* Y$_2$MgTe$_4$ (C2/m): r2SCAN+rVV10 phonon cutoff frequency 261 cm⁻¹, frequency of the uppermost LO branch as q → 0 261 cm⁻¹, average phonon frequency 121 cm⁻¹, Debye temperature from the first moment of the phonon density of states 231 K, largest gap in the phonon spectrum 0 cm⁻¹, zero-point energy 22.4 meV/atom
* Ti$_2$CN (R$\bar{3}$m): r2SCAN meta-GGA phonon cutoff frequency 717 cm⁻¹, average phonon frequency 423 cm⁻¹, Debye temperature from the first moment of the phonon density of states 811 K, largest gap in the phonon spectrum 41 cm⁻¹, zero-point energy 78.6 meV/atom, specific heat capacity at constant volume c$_V$ (T = 298 K) 0.579 J/g·K
* CsKNa$_2$Li$_{12}$Si$_4$O$_{16}$ (I4/m): r2SCAN meta-GGA phonon cutoff frequency 1009 cm⁻¹, frequency of the uppermost LO branch as q → 0 1009 cm⁻¹, average phonon frequency 422 cm⁻¹, Debye temperature from the first moment of the phonon density of states 809 K, largest gap in the phonon spectrum 202 cm⁻¹, zero-point energy 78.4 meV/atom
* orthorhombic Bi2 Ir2 Nb1 Sc1 (Pmn21, #31): r2SCAN meta-GGA phonon cutoff frequency 256 cm⁻¹, average phonon frequency 148 cm⁻¹, Debye temperature from the first moment of the phonon density of states 284 K, largest gap in the phonon spectrum 8 cm⁻¹, zero-point energy 27.5 meV/atom, specific heat capacity at constant volume c$_V$ (T = 298 K) 0.152 J/g·K
* BiSbS$_3$ (C2/m): r2SCAN+rVV10 phonon cutoff frequency 324 cm⁻¹, frequency of the uppermost LO branch as q → 0 324 cm⁻¹
* ZnMnAlS$_4$ (Imma): r2SCAN meta-GGA phonon cutoff frequency 412 cm⁻¹, average phonon frequency 231 cm⁻¹, Debye temperature from the first moment of the phonon density of states 442 K, largest gap in the phonon spectrum 0 cm⁻¹, zero-point energy 42.9 meV/atom, specific heat capacity at constant volume c$_V$ (T = 298 K) 0.565 J/g·K
* Ba$_2$MnSe$_3$ (Pnma): r2SCAN+rVV10 phonon cutoff frequency 236 cm⁻¹, average phonon frequency 118 cm⁻¹, Debye temperature from the first moment of the phonon density of states 227 K, largest gap in the phonon spectrum 13 cm⁻¹, zero-point energy 22.0 meV/atom, specific heat capacity at constant volume c$_V$ (T = 298 K) 0.256 J/g·K
* Co2GeO4 (R-3m): r2SCAN+U phonon cutoff frequency 764 cm⁻¹, average phonon frequency 368 cm⁻¹, Debye temperature from the first moment of the phonon density of states 707 K, largest gap in the phonon spectrum 137 cm⁻¹, zero-point energy 68.5 meV/atom, specific heat capacity at constant volume c$_V$ (T = 298 K) 0.520 J/g·K
* Rb$_4$La$_3$YS$_8$ (R$\bar{3}$m): r2SCAN+rVV10 phonon cutoff frequency 292 cm⁻¹, frequency of the uppermost LO branch as q → 0 292 cm⁻¹, average phonon frequency 151 cm⁻¹, Debye temperature from the first moment of the phonon density of states 290 K, largest gap in the phonon spectrum 14 cm⁻¹, zero-point energy 28.1 meV/atom
* BOYS (R$\bar{3}$): r2SCAN meta-GGA phonon cutoff frequency 1355 cm⁻¹, frequency of the uppermost LO branch as q → 0 1355 cm⁻¹, average phonon frequency 462 cm⁻¹, Debye temperature from the first moment of the phonon density of states 886 K, largest gap in the phonon spectrum 250 cm⁻¹, zero-point energy 85.9 meV/atom
* MgMnTi$_2$O$_6$ (R3): r2SCAN+U phonon cutoff frequency 757 cm⁻¹, frequency of the uppermost LO branch as q → 0 757 cm⁻¹, average phonon frequency 381 cm⁻¹, Debye temperature from the first moment of the phonon density of states 731 K, largest gap in the phonon spectrum 8 cm⁻¹, zero-point energy 70.8 meV/atom
* SrCuScS$_3$ (Cmcm): r2SCAN meta-GGA phonon cutoff frequency 345 cm⁻¹, frequency of the uppermost LO branch as q → 0 345 cm⁻¹, average phonon frequency 192 cm⁻¹, Debye temperature from the first moment of the phonon density of states 369 K, largest gap in the phonon spectrum 0 cm⁻¹, zero-point energy 35.8 meV/atom
* BaCoNb$_2$O$_8$ (P$\bar{1}$): r2SCAN+U phonon cutoff frequency 899 cm⁻¹, frequency of the uppermost LO branch as q → 0 893 cm⁻¹, average phonon frequency 370 cm⁻¹, Debye temperature from the first moment of the phonon density of states 709 K, largest gap in the phonon spectrum 47 cm⁻¹, zero-point energy 68.8 meV/atom
* PbTa4O11 (R32): r2SCAN meta-GGA phonon cutoff frequency 898 cm⁻¹, average phonon frequency 360 cm⁻¹, Debye temperature from the first moment of the phonon density of states 690 K, largest gap in the phonon spectrum 14 cm⁻¹, zero-point energy 66.9 meV/atom, specific heat capacity at constant volume c$_V$ (T = 298 K) 0.274 J/g·K
* tetragonal lanthanum oxide fluoride: r2SCAN meta-GGA phonon cutoff frequency 545 cm⁻¹, frequency of the uppermost LO branch as q → 0 544 cm⁻¹, average phonon frequency 251 cm⁻¹, Debye temperature from the first moment of the phonon density of states 481 K, largest gap in the phonon spectrum 0 cm⁻¹, zero-point energy 46.7 meV/atom
* Cu$_2$Cr$_3$HfSe$_8$ (R$\bar{3}$m): r2SCAN meta-GGA phonon cutoff frequency 273 cm⁻¹, average phonon frequency 162 cm⁻¹, Debye temperature from the first moment of the phonon density of states 311 K, largest gap in the phonon spectrum 0 cm⁻¹, zero-point energy 30.1 meV/atom, specific heat capacity at constant volume c$_V$ (T = 298 K) 0.301 J/g·K